Simulation summary

* monoclinic Li2GaMnSe4 (P2/m), spins alternating (001) planes: DFT (PBEsol) net magnetic moment 0.00 μB per atom
* rock salt NiO, spins ferromagnetic: DFT-LDA net magnetic moment 0.00 μB per atom
* tetragonal MnGa2Se4 (I-4), spins up-down-up-down: PBEsol+U net magnetic moment 0.00 μB per atom
* rhombohedral Co2AgCu (R-3m), spins parallel: WC net magnetic moment 0.84 μB per atom
* Mn2Ge (P63/mmc), spins alternating (11-20) planes: r2SCAN meta-GGA net magnetic moment 0.00 μB per atom
* η-Mn3N2 (I4/mmm), spins alternating (110) planes: HSE06 hybrid DFT net magnetic moment 0.00 μB per atom
* Ni6CuGe (P-6m2), +3% uniaxial strain along [1-100]: N12 net magnetic moment 0.13 μB per atom
* rhombohedral CuSiO3 (R3c): DFT (PBEsol) net magnetic moment 0.20 μB per atom
* Mn2AlB2 MAB phase, -2.4% biaxial strain in the (100) plane: optB88-vdW net magnetic moment 0.07 μB per atom
* orthorhombic NiPd4In (Cmmm), at 3 GPa: HSE06 hybrid DFT net magnetic moment 0.17 μB per atom
* cubic W2CrMn (Fm-3m), on the lattice of V2CrMn: r2SCAN meta-GGA net magnetic moment 0.00 μB per atom
* orthorhombic Mg4NiRhFe2Sb4 (I222): DFT (PBEsol) net magnetic moment 0.36 μB per atom
* Mg2MnAs2O8 (P-1): HSE06 hybrid DFT net magnetic moment 0.38 μB per atom
* Cs2LiCrH6 (P-3m1), spins alternating (0001) planes: r2SCAN meta-GGA net magnetic moment 0.00 μB per atom
* tetragonal Ti4CoAg8Al3 (P4/mmm), at 8 GPa: r2SCAN+rVV10 net magnetic moment 0.40 μB per atom
* Ba3Fe3Si2TaO14 (P321), spins parallel: DFT (PBEsol) net magnetic moment 0.65 μB per atom